Computed values

According to PBEsol, Ga2AlP2As (Cm) has a bulk modulus of 80 GPa.
According to PW91, In2AlN3 (Cmc21) (remark: doubtful: it includes the strain energy of another functional's geometry) has a formation energy of -0.5 eV/atom.
According to PBE+D3(BJ), a two-dimensional crystal of HfVS4 (No. 10) (number of layers: 2) has a magnetic moment of 0.2 μB/atom.
According to PET-OMAD-S (machine-learned potential), a (100) slab of NbWMoSi6 (No. 42) (film thickness 4.6 Å) has a surface energy of 2.1 J/m2.
According to PET-OMat-S (machine-learned potential), the point defect Cl_{Br}^{0} in Au2ClBr (No. 109) (32-atom supercell at -2.4% equibiaxial strain parallel to (001), pure elements as reservoirs) has a formation energy of -0.3 eV.
According to r²SCAN, V2NbBC2 (No. 156) has a volume of 10 Å³/atom.
According to r2SCAN+D3(BJ)-ATM, Cu2H (No. 12) has a density of states within about 0.4 eV of the Fermi level of 0.155 states/eV per atom.
At the LDA level, the point defect V_{Sb}^{0} (site 2 of 2) in a sheet of GeSb2Se4 (28-atom supercell) shows a calculated widest gap near the Fermi level of 0.460 eV and a calculated gap between filled and empty levels of 0.000 eV.
According to PBEsol, SnSi2Ge3N8 (No. 6) has a volume of 12 Å³/atom.
According to PBE+D3, the point defect V_{O}^{0} (site 1 of 4) in MgZn3O4 (No. 6) (vs. pure elements, 32 atoms/cell) (remark: doubtful: it includes the strain energy of another functional's geometry) has a formation energy of 4.0 eV.
According to rSCAN, SnSi3 (No. 115) (remark: doubtful: the cell and its end members may not have kept one structure) has an energy of mixing from Sn and Si in the I41/amd structure of 212.0 meV/atom.
According to LDA, the point defect V_{Al}^{0} in In3AlO6 (No. 146) (40-atom supercell) has a calculated widest gap near the Fermi level of 1.491 eV and a calculated gap between filled and empty levels of 0.000 eV.
At the PBEsol level, a (11-20) slab of Li2NbBiO6 (No. 148) (film thickness 10.4 Å) shows an ionization potential of 7.2 eV.
At the r²SCAN level, the point defect V_{Th}^{0} in ThRu3B2 (No. 191) (36-atom supercell) shows a mean outward shift of the defect site's first shell of neighbours of -0.042 Å and a largest shift of a host atom of 0.561 Å.
At the PBEsol level, a (100) slab of Ag2GeS3 (No. 36) (film thickness 5.8 Å) shows a surface energy of 0.2 J/m2.
At the PW91 level, a (010) slab of BeHgZnTe3 (No. 8) (film thickness 8.5 Å) shows an electron affinity of 3.6 eV.
According to r²SCAN, the point defect Ga_{Hf} in Mg2GeHfO6 (No. 146) (1 of 4 replaced) has a lattice constant a of 5.109 Å, a lattice constant c of 13.78 Å, a mean distance from the doped site to its 6 nearest neighbours of 2.013 Å and a change in volume per atom of -1.283 %.
According to PBEsol, the (110) surface of C (Fd-3m) (15.1 Å film, hydrogen-capped) has a distance between the film's outermost nuclei other than H of 13.79 Å and a shortest distance between two atoms other than H of 1.517 Å.
At the PBE level, the (110) surface of zinc-blende GaP (F-43m) (7.8 Å film) shows a calculated band gap of 1.3 eV. In experiments on bulk GaP (zincblende, F-43m), the band gap is 2.3 eV (300 K).
At the HSE06@PBE level, a (11-20) slab of Al2O3 (No. 160) (film thickness 9.0 Å) shows an electron affinity of 2.9 eV. Experiment gives Al2O3 (phase not stated) an electron affinity of 1.92 eV.
According to HSE06, MgZn3Ge4Te12 (Pm) (remark: doubtful: it includes the strain energy of another functional's geometry) has an energy of mixing from MgGeTe3 and ZnGeTe3 in the Pm structure of 1.107 meV/atom.
At the PBEsol level, a (11-20) slab of Zr2CN (No. 166) (film thickness 8.2 Å) shows a calculated band gap of 0.0 eV.
According to HSE06@PBE, a two-dimensional crystal of SnGeS2Se2 (No. 6) (1 ML) has a calculated band gap of 1.0 eV.
According to PBEsol, spinel Y2CdSe4 has a formation energy of -1.5 eV/atom.